First-principles data

When rhombohedral Na₂PbRu₃O₈ (R3m, no. 160) is calculated with DFT (r2SCAN), the Ru-projected spin moment magnitude from a calculation with spin-orbit coupling is 1.13 μB.

We ran r2SCAN+U on trigonal SrCoPuO₆ (P-31c, no. 163) and found that its Pu-projected spin moment magnitude from a calculation with spin-orbit coupling is 1.17 μB and its total spin magnetic moment with spin-orbit coupling is 0.96 μB per formula unit.

When tetragonal TaMnRh₂ (I4/mmm, no. 139) is calculated with DFT (r2SCAN), the Mn-projected spin moment magnitude from a calculation with spin-orbit coupling is 3.97 μB.

We ran DFT (r2SCAN) on La2YbRhO6 (P21/c) and found that its Yb-projected spin moment magnitude from a calculation with spin-orbit coupling is 0.79 μB and its total spin magnetic moment with spin-orbit coupling is 0.91 μB per formula unit.